formula, case, theory, remark, thermodynamic threshold (T = 0 K) [eV]
EI fragmentation pathway SeBr + e⁻ → Se⁺ + Br + 2e⁻ (gas phase), -, ωB97M-V//ωB97X-D3(BJ), not checked against measurements, 11.95
gas-phase ion-pair formation e⁻ + Fe(CO)3(NCMe) → Fe(CO)3⁻ + MeCN⁺ + e⁻, NCMe: acetonitrile, B2GP-PLYP-D3(BJ)//ωB97X-D3(BJ), not checked against measurements; spin-contaminated; a ground state's spin is unsure, 11.47
"dissociative (e,2e) reaction of gas-phase BClBr2 leading to neutral BBr2 and the Cl⁺ ion", -, B2GP-PLYP-D3(BJ)//ωB97X-D3(BJ), not checked against measurements, 17.85
the gas-phase ion-pair formation e⁻ + WO2H2 → W(O)H2⁺ + O⁻ + e⁻, -, r2SCAN-D4//ωB97X-D3(BJ), not checked against measurements, 14.55
gas-phase dissociative electron attachment e⁻ + InMe2(NC4H8) → InMe2 + NC4H8⁻, ligand: pyrrolidino, B2GP-PLYP-D3(BJ)//ωB97X-D3(BJ), not checked against measurements, 2.17
"dissociative (e,2e) reaction of gas-phase OsS3 leading to neutral OsS2 and the S⁺ ion", -, B2GP-PLYP-D3(BJ)//ωB97X-D3(BJ), not checked against measurements, 15.56
gas-phase dissociative electron attachment e⁻ + n-C3F7OCH3 → CF3CF2CF2OCH2 + H⁻, parent molecule: heptafluoropropyl methyl ether, PBE0-D3(BJ)//ωB97X-D3(BJ), not checked against measurements, 3.54
the gas-phase dissociative electron attachment e⁻ + ZrCl3(NC4H8) → ZrCl3 + NC4H8⁻, ligand: pyrrolidino, ωB97M-V//ωB97X-D3(BJ), not checked against measurements, 3.29
the gas-phase dissociative ionization e⁻ + GaMe(OH)2 → Ga(OH)2 + CH3⁺ + 2 e⁻, -, r2SCAN-D4//ωB97X-D3(BJ), not checked against measurements, 13.11
"dissociative (e,2e) reaction of gas-phase IrO2H2 leading to neutral Ir(O)H2 and the O⁺ ion", -, B2GP-PLYP-D3(BJ)//ωB97X-D3(BJ), not checked against measurements, 18.64
"dissociative (e,2e) reaction of gas-phase GeBrI3 leading to neutral GeI3 and the Br⁺ ion", -, B2GP-PLYP-D3(BJ)//ωB97X-D3(BJ), not checked against measurements, 14.60
the gas-phase dissociative ionization e⁻ + WO(NMe2) → WO + NMe2⁺ + 2 e⁻, -, PBE0-D3(BJ)//ωB97X-D3(BJ), "not checked against measurements; a ground state's spin is unsure; the ion is taken intact, though it has a lower isomer", 12.39
gas-phase dissociative electron attachment e⁻ + Ti(allyl)Cl3 → TiCl3⁻ + allyl, -, r2SCAN-D4//ωB97X-D3(BJ), not checked against measurements, 0.00
"dissociative (e,2e) reaction of gas-phase IrOF2 leading to neutral IrOF and the F⁺ ion", -, CCSD(T)//ωB97X-D3(BJ), not checked against measurements; some of this molecule's thresholds have a large triples correction, 20.31
gas-phase ion-pair formation e⁻ + Zr(OiPr)4 → Zr(OiPr)3⁺ + OiPr⁻ + e⁻, -, PBE0-D3(BJ)//ωB97X-D3(BJ), not checked against measurements, 8.73
gas-phase dissociative electron attachment e⁻ + ZnMe2(NHMe2) → ZnMe(NHMe2) + CH3⁻, -, B2GP-PLYP-D3(BJ)//ωB97X-D3(BJ), not checked against measurements, 3.15
gas-phase dissociative ionization e⁻ + GeHMe3 → GeHMe2 + CH3⁺ + 2 e⁻, -, PBE0-D3(BJ)//ωB97X-D3(BJ), not checked against measurements, 13.30
gas-phase ion-pair formation e⁻ + TaCl4(OMe) → TaCl4⁻ + OCH3⁺ (rearranged) + e⁻, -, r2SCAN-D4//ωB97X-D3(BJ), not checked against measurements; a ground state's spin is unsure, 9.76
gas-phase dissociative ionization e⁻ + InMe2(nPr) → InMe(nPr)⁺ + CH3 + 2 e⁻, -, CCSD(T)//ωB97X-D3(BJ), not checked against measurements, 8.40
the gas-phase ion-pair formation e⁻ + GeO(OH)2 → GeO(OH)⁺ + OH⁻ + e⁻, -, CCSD(T)//ωB97X-D3(BJ), not checked against measurements, 11.48
the gas-phase dissociative electron attachment e⁻ + Mo(PMe3)2 → Mo(PMe3)⁻ + PMe3, -, PBE0-D3(BJ)//ωB97X-D3(BJ), not checked against measurements, 0.85
the gas-phase dissociative ionization e⁻ + PH2(OMe) → PH2 + OCH3⁺ (rearranged) + 2 e⁻, -, B2GP-PLYP-D3(BJ)//ωB97X-D3(BJ), not checked against measurements, 10.50
Cl atom elimination from SiCl3(SH) upon gas-phase electron capture to leave the SiCl2(SH)⁻ anion, -, r2SCAN-D4//ωB97X-D3(BJ), not checked against measurements, 2.04
the gas-phase dissociative electron attachment e⁻ + InCl2(NH3) → InCl2⁻ + NH3, -, PBE0-D3(BJ)//ωB97X-D3(BJ), not checked against measurements, -2.33